Crystal & Symmetry & System & Theory & Hf-O bond length (most elongated bond of this type) under a tensile strain of 10% [Å] & Hf-O bond length (most elongated bond of this type) under a tensile strain of 10.9% [Å] & Hf-O bond length (most elongated bond of this type) under a tensile strain of 11.2% [Å] & Hf-O bond length (most elongated bond of this type) under a tensile strain of 11.6% [Å] \\
\hline
monoclinic HfO2 & P21/c & monoclinic baddeleyite phase, a < b < c, β = 100°, [010] tension, all other stress components relaxed & DFT-r2SCAN & 2.419 & 2.482 & 2.517 & 2.552 \\